Calculated properties

Formula, Space group, Case, Functional, Remark, Result
In3AlN4, R3m, -, GGA-PBEsol, without LO-TO splitting, highest optical phonon frequency at Γ 736 1/cm
tetragonal Zr3Sc3Ru2Pd4, "I4/mmm, no. 139", -1.6% isotropic strain within the (110) plane, SevenNet-l3i5 (machine-learned potential), without LO-TO splitting, highest optical phonon frequency at Γ 236 1/cm
monoclinic CaOCl, "C2/m, no. 12", -, MN15-L, doubtful, directionally averaged hole effective mass (harmonic mean) 2.673 m_0
monoclinic Hf3NbPdIn, "Pm, no. 6", -, PET-OMat-S (machine-learned potential), -, highest phonon frequency at q = 0 for the cell used in the calculation 194.9 1/cm